[r²SCAN+rVV10] Hg2SnSe4 [I-4]: shear modulus G = 15.8 GPa, elastic modulus = 41.2 GPa, Poisson's ratio = 0.31, calculated density = 7.05 g cm⁻³, bulk modulus of elasticity = 35.0 GPa, universal anisotropy index (5G_V/GR + KV/KR − 6) = 1.3; vs measured: density = 7.13 g/cm³ (thiogallate (defect chalcopyrite), calculated from lattice parameters, X-ray)
[r2SCAN meta-GGA] AgBi2IrO6 [R3]: shear modulus G = 20.6 GPa, elastic modulus = 57.4 GPa, Poisson's ratio = 0.39, calculated density = 9.50 g cm⁻³, bulk modulus of elasticity = 71.1 GPa, universal anisotropy index (5G_V/GR + KV/KR − 6) = 1.7
[r2SCAN meta-GGA] Y3MnAl3Si2 [P-62m]: shear modulus G = 70.7 GPa, elastic modulus = 168 GPa, Poisson's ratio = 0.19, calculated density = 4.35 g cm⁻³, bulk modulus of elasticity = 89.6 GPa, universal anisotropy index (5G_V/GR + KV/KR − 6) = 0.36
[r2SCAN meta-GGA] ThOs2 [Fd-3m]: shear modulus G = 28.8 GPa, elastic modulus = 82.9 GPa, Poisson's ratio = 0.44, calculated density = 17.9 g cm⁻³, bulk modulus of elasticity = 224 GPa, universal anisotropy index (5G_V/GR + KV/KR − 6) = 0.00
[r2SCAN meta-GGA] Sr2Pd3AlSi4 [P-4m2]: shear modulus G = 45.7 GPa, elastic modulus = 119 GPa, Poisson's ratio = 0.30, calculated density = 5.64 g cm⁻³, bulk modulus of elasticity = 98.9 GPa, universal anisotropy index (5G_V/GR + KV/KR − 6) = 0.36
[r2SCAN meta-GGA] YScRuSi2 [I-4m2]: shear modulus G = 54.8 GPa, elastic modulus = 144 GPa, Poisson's ratio = 0.31, calculated density = 5.35 g cm⁻³, bulk modulus of elasticity = 126 GPa, universal anisotropy index (5G_V/GR + KV/KR − 6) = 1.6
[r2SCAN meta-GGA] BaNi3 [R-3m]: shear modulus G = 32.3 GPa, elastic modulus = 85.2 GPa, Poisson's ratio = 0.32, calculated density = 6.77 g cm⁻³, bulk modulus of elasticity = 76.0 GPa, universal anisotropy index (5G_V/GR + KV/KR − 6) = 6.6
[r²SCAN+U] V5O4(BO3)2 [P21212]: shear modulus G = 61.7 GPa, elastic modulus = 163 GPa, Poisson's ratio = 0.32, calculated density = 4.19 g cm⁻³, bulk modulus of elasticity = 148 GPa, universal anisotropy index (5G_V/GR + KV/KR − 6) = 1.4
[r2SCAN meta-GGA] Ti5SiSb2 [I4/mcm]: shear modulus G = 72.9 GPa, elastic modulus = 184 GPa, Poisson's ratio = 0.27, calculated density = 6.14 g cm⁻³, bulk modulus of elasticity = 130 GPa, universal anisotropy index (5G_V/GR + KV/KR − 6) = 0.19
[r2SCAN meta-GGA] La3Pd12Al [P4/mmm]: shear modulus G = 43.5 GPa, elastic modulus = 117 GPa, Poisson's ratio = 0.35, calculated density = 10.2 g cm⁻³, bulk modulus of elasticity = 128 GPa, universal anisotropy index (5G_V/GR + KV/KR − 6) = 0.13
[r2SCAN meta-GGA] Ba8Al [I4/mmm]: shear modulus G = 5.5 GPa, elastic modulus = 13.7 GPa, Poisson's ratio = 0.25, calculated density = 3.56 g cm⁻³, bulk modulus of elasticity = 8.8 GPa, universal anisotropy index (5G_V/GR + KV/KR − 6) = 3.1
[r2SCAN meta-GGA] Mg4GaSn5 [P4/mmm]: shear modulus G = 11.6 GPa, elastic modulus = 32.2 GPa, Poisson's ratio = 0.39, calculated density = 5.39 g cm⁻³, bulk modulus of elasticity = 50.4 GPa, universal anisotropy index (5G_V/GR + KV/KR − 6) = 1.0